Computed values

We ran r²SCAN on an O atom (bonded to 1 In, 1 Ga and 1 Zn; 3.67 Å from the defect) at interstitial H (charge -1; as a hydroxyl; nearest metals Ga at 2.4 Å, In at 2.5 Å, Zn at 2.5 Å, In at 2.8 Å and In at 2.8 Å) in amorphous InGaZnO4 cooled from the melt at 270 K/ps (remark: not checked against measurements; a learned potential made the glass; metals trap two of the electrons, and in HSE06 such forms are almost never as stable as charge +1; includes a lasting rearrangement of the glass; without the cell's charged background, about 0.2 eV higher per unit of positive charge; with the core hole its sign may differ) and found that its initial-state ΔBE(O 1s) vs. the O mean in the defect-free film is 0.26 eV and its O 1s BE shift (initial state only, same atom, defective minus pristine) is -0.01 eV.
When an O atom (bonded to 2 In and 1 Zn; to 3 In and 1 Zn without the defect; 2.54 Å from the defect) at an O vacancy holding one H (charge +1; as H on metal; the missing O was bonded to 1 In, 1 Ga and 2 Zn; nearest metals Ga at 1.7 Å, Zn at 2.1 Å, In at 2.5 Å, Zn at 2.8 Å and Zn at 3.5 Å) in amorphous In-Ga-Zn-O (In:Ga:Zn = 4:2:3) is calculated with r²SCAN (remark: not checked against measurements; a learned potential made the glass; without the cell's charged background, about 0.2 eV higher per unit of positive charge; with the core hole its sign may differ), the initial-state ΔBE(O 1s) vs. the O mean in the defect-free film is 0.51 eV and the O 1s BE shift (initial state only, same atom, defective minus pristine) is 0.00 eV.